Computed values

PBE run on wurtzite ZnS (space group P63mc), (10-10) surface, 6.7 Å film finished: EA = 3.66 eV [measured: ZnS (zincblende, F-43m): electron affinity = 3.9 eV]
PBE run on Cd2MgZn3O6 (space group Cm, #8) finished: average distance from Zn to its 4 nearest neighbors = 2.025 Å, average distance from Mg to its 4 nearest neighbors = 1.997 Å